Zr₈O₃N₂ [#12], (221̄) surface plane by r²SCAN -> work function 3.47 eV
Mg4TeSe3 [P-43m] by r2SCAN+rVV10 -> volume 27.7 Å³ per atom
pyrite-type OsS2 [Pa-3] by r2SCAN+rVV10 -> energy of formation -0.53 eV per atom [measured: formation enthalpy = -0.504 eV/atom (298 K)]
CuCd₁₆Sn₁₅As₂₄P₈ [#1] by r2SCAN+rVV10 -> net moment 0.00 μB per atom
Fe-Al compound Fe₇Al [#139] by r²SCAN -> density 7.31 g/cm³, energy above competing phases 5 meV/atom, cohesive energy 4.63 eV/atom, states at Fermi level 0.45 per eV per atom
yttrium manganese iron oxide Y₂MnFeO₆ [#14], (211) surface plane, on: cation by r2SCAN+U (remark: with the H2O split) -> adsorption energy of H2O on a metal or metalloid ion -1.75 eV, adsorption energy of H2O on a metal or metalloid ion less that of NH3 -0.51 eV
bismuth indium oxide Bi₂In₃O₈ [#6] by r²SCAN -> net moment 0.00 μB per atom
Co-Pt compound Co₄Pt [#11], (102) surface plane by r2SCAN+rVV10 -> surface energy 2.50 J/m²